Simulation summary

[GGA-PBEsol] α-cristobalite SiO2(101) with a single-silanol density of 4.9 nm⁻², band of the antisymmetric C-H stretch of CH3 bonded to C (6 modes per cell) at the reacting site after the step O-H* + Hf(OEt)4 → O-Hf(OEt)3* + EtOH, 1.6 nm² surface cell (remark: the product may have lower forms): mean length of the stretching bonds = 1.103 Å
[GGA-PBEsol] otherwise H-covered Si(001)-2×1, band of the Ge-N stretch of NH2 bonded to Ge (mixed with the wag of NH2 bonded to Ge; one mode per cell) at the reacting site after the step NH3(g) → NH2* + H* (at the two atoms of one dimer (bare Ge and bare Ge)), 2.4 nm² cell (remark: the product may have lower forms): mean length of the stretching bonds = 1.859 Å
[rev-vdW-DF2] hydroxylated m-HfO2(001) surface at a bridging OH coverage of 7.6 nm⁻², band of the O-H stretch of hydrogen-bonded OH bonded to two Hf (one mode per cell) at the reacting site before the step O-H* + O-MoO2Cl* → (O)2MoO2* + HCl (earlier: MoO2Cl2 binds at O-H and loses Cl as HCl), 1.1 nm² surface cell: mean length of the stretching bonds = 1.020 Å
[GGA-PBEsol] (0001)-oriented β-Si3N4 with 6.0 NH2 and 6.0 NH surface species per nm², band of the antisymmetric Si-N stretch of N bonded to Hf and two Si (one mode per cell) at the reacting site after the step N-HfCl3* + N2H4 → N-HfCl2(NHNH2)* + HCl (earlier: HfCl4 binds at N-H and loses Cl as HCl), 1.5 nm² surface cell (remark: the product may have lower forms): mean length of the stretching bonds = 1.703 Å
[r²SCAN+rVV10] bare Ir(111), band of the antisymmetric C-H stretch of CH3 bonded to Ga (4 modes per cell) at the reacting site after the step GaMe3 → GaMe2* + Me*, 1.0 nm² cell (remark: the product may have lower forms): mean length of the stretching bonds = 1.092 Å, Cartesian force constant between the bond's two atoms (along the bond) = 30.6 eV/Å²
[rev-vdW-DF2] Ru(0001) with 0.25 ML of O in hcp hollows, (2×2), band of the antisymmetric C-H stretch of CH3 bonded to C (the higher in wavenumber of 2 such; one mode per cell) at the reacting site after the step ZnEt2 → ZnEt* + Et*, 1.0 nm² surface cell (remark: the product may have lower forms): mean length of the stretching bonds = 1.099 Å
[r²SCAN+rVV10] OH-terminated amorphous InGaZnO4 (6.9 OH nm⁻²), band of the Si-H stretch of SiH3 bonded to O (the 2nd highest in wavenumber of 3 such; one mode per cell) at the reacting site after the step O-H* + SiH3(NiPr2) → O-SiH3* + HNiPr2, 1.2 nm² surface cell (remark: one small patch, and a learned potential made the glass; the product may have lower forms): mean length of the stretching bonds = 1.493 Å, Cartesian force constant between the bond's two atoms (along the bond) = 15.6 eV/Å²
[GGA-PBEsol] Rh(111) (clean), band of the antisymmetric C-H stretch of CH3 bonded to O (2 modes per cell) at the reacting site before the step OMe* → O* + CH3* (earlier: OMe is adsorbed alone), 1.0 nm² surface cell: mean length of the stretching bonds = 1.103 Å